Calculations on Cs2Pt3Se4 [Fmmm] with r2SCAN+rVV10 shifted to the HSE06 gap yield a n∞ of 2.62, an ε∞ of 6.86, a refractive index at 589 nm of 2.93, a zero-frequency electronic birefringence Δn(0) of 0.092, a birefringence (λ = 589 nm) of 0.075 and a direct optical absorption onset E_onset at 1 μm⁻¹ of 2.31 eV.
With r²SCAN, we obtain for Cu3Pd4Sb2 [C2/m, monoclinic] a bulk elastic modulus of 146 GPa.
With r²SCAN, we obtain for Au3Pd4Sb [I4/mmm, tetragonal] (remark: elastically unstable) a C11 of 243 GPa, a C12 of 82.0 GPa, a C13 of 140 GPa, a C33 of 211 GPa, a C44 of 41.4 GPa and a C66 of -4.1 GPa.
Calculations on Tl3SbO7 [Cmcm, orthorhombic] with r²SCAN yield a mean Tl Bader volume of 15.8 Å³, a mean Sb Bader volume of 8.9 Å³ and a mean O Bader volume of 12.8 Å³.
With r²SCAN, we obtain for AlHfCo2 [Fm-3m, cubic] an unscreened intraband plasma energy of 4.00 eV, a position of the lowest plasmon resonance of 16.87 eV, an αs (opaque sample) of 52 %, a luminous transmittance of a 10 nm thick film of 27 % and an average interband contribution to Im(ε) in the 800–2500 nm range of 11.
With r²SCAN, we obtain for Pt2Ca3 [R-3, rhombohedral] a volume-specific absorption cross-section σ_abs/V of a small sphere in H₂O (400–700 nm) of 25 μm²/μm³ and a volume-specific absorption cross-section σ_abs/V of a small sphere in H₂O (700–1350 nm) of 7.7 μm²/μm³.
Calculations on CoKBr4 [Fddd, orthorhombic] with r2SCAN+U+rVV10 yield a main component Vzz of the EFG tensor at K of -0.74 ×10²¹ V/m², a potassium electric field gradient (EFG) asymmetry parameter of 0.76, a K quadrupolar coupling constant CQ (absolute value) of 1.08 MHz, a highest NQR transition frequency for K of 0.588 MHz, a main component Vzz of the EFG tensor at Co of 14.8 ×10²¹ V/m² and a cobalt electric field gradient (EFG) asymmetry parameter of 0.50.
With r²SCAN, we obtain for Al8GaAu4Sr [P4mm, tetragonal] a width of the hyperbolic region of 0.00 eV and an average interband contribution to Im(ε) in the 800–2500 nm range of 36.
With r²SCAN, we obtain for hexagonal GaInO3 [P63/mmc, hexagonal] a bulk elastic modulus of 198 GPa.
With r2SCAN + SOC, we obtain for CuBiFr2Br6 [Fm-3m, cubic] a valence-band spin splitting of 0.00 meV, a valence-band spin-splitting strength αv of 0.00 eV Å, a conduction band spin-splitting energy of 0.00 meV and a spin-splitting coefficient αCB of 0.00 eV Å.
With r2SCAN+rVV10, we obtain for La2NiBeI [P-6m2] a formation enthalpy of -0.72 eV/atom.
With r²SCAN, we obtain for IrSc3O7 [C2221, orthorhombic] an absolute local spin moment on Ir including SOC of 0.74 μB.
With r²SCAN, we obtain for Sc3CSb [Cmcm, orthorhombic] a g(EF) of 0.66 per eV per atom.
With r²SCAN, we obtain for LiP4N7 [Pmn21] a main component Vzz of the EFG tensor at Li of 0.182 ×10²¹ V/m², a lithium electric field gradient (EFG) asymmetry parameter of 0.18, a Li quadrupolar coupling constant CQ (absolute value) of 0.176 MHz and a highest NQR transition frequency for Li of 0.089 MHz.
With r²SCAN, we obtain for LaRhAu [Pmma] an absorptive part of the interband relative permittivity at 0.5 eV of 23, an absorptive part of the interband relative permittivity at 0.75 eV of 21, an absorptive part of the interband relative permittivity at 1 eV of 19, an absorptive part of the interband relative permittivity at 1.25 eV of 19, an absorptive part of the interband relative permittivity at 1.5 eV of 19 and an absorptive part of the interband relative permittivity at 2 eV of 25.
With r²SCAN, we obtain for BaSrCaAu2 [C2/m] a Sr quadrupolar coupling constant CQ (absolute value) of 21.2 MHz, a highest NQR transition frequency for Sr of 3.45 MHz, a main component Vzz of the EFG tensor at Ca of -1.10 ×10²¹ V/m², a calcium electric field gradient (EFG) asymmetry parameter of 0.39, a Ca quadrupolar coupling constant CQ (absolute value) of 1.08 MHz and a highest NQR transition frequency for Ca of 0.228 MHz.
With r²SCAN, we obtain for ScMnPt2 [P4/mmm] a net spin moment of 0.00 μB per atom.
Calculations on KGaSe2O6 [Pnma, orthorhombic] with r²SCAN yield an effective mass of holes in the a direction of 2.3 m_e, a hole effective mass along [001] of 3.0 m_e and a m*h,b of 12 m_e.
Calculations on InAgLaSr [F-43m, cubic] with r²SCAN yield a lanthanum 5d occupation number per atom of 2.3, a La 5d-band center vs. EF (occupied states) of -1.55 eV, a lanthanum 4f occupation number per atom of 0.1, a La 4f-band center vs. EF (occupied states) of -0.92 eV, a silver 4d occupation number per atom of 9.8 and an Ag 4d-band center vs. EF (occupied states) of -4.61 eV.
With r2SCAN+rVV10, we obtain for CaC18 [P-62m, hexagonal] an absorptive part of the interband relative permittivity at 0.5 eV of 11, an absorptive part of the interband relative permittivity at 0.75 eV of 9.2, an absorptive part of the interband relative permittivity at 1 eV of 15, an absorptive part of the interband relative permittivity at 1.25 eV of 2.5, an absorptive part of the interband relative permittivity at 1.5 eV of 2.2 and an absorptive part of the interband relative permittivity at 2 eV of 1.9.
With r²SCAN, we obtain for SnAu2AgBa [I-4m2, tetragonal] a cell volume per atom of 25.3 Å³ per atom.
Calculations on TiAgAu [P4/nmm] with r²SCAN yield a mean Ti Bader volume of 12.6 Å³, a mean Ag Bader volume of 16.7 Å³ and a mean Au Bader volume of 21.7 Å³.
Calculations on BaGaCr2O8 [P-3] with r2SCAN+U yield a C15 of 0.3 GPa.
Calculations on ZnY3Ge3 [C2/m, monoclinic] with r²SCAN yield a Fermi-level DOS projected onto Y 4d orbitals (per eV per Y atom) of 0.66, a Fermi-level DOS projected onto Zn 3d orbitals (per eV per Zn atom) of 0.016, a Fermi-level DOS projected onto Ge 4s orbitals (per eV per Ge atom) of 0.019 and a Fermi-level DOS projected onto Ge 4p orbitals (per eV per Ge atom) of 0.24.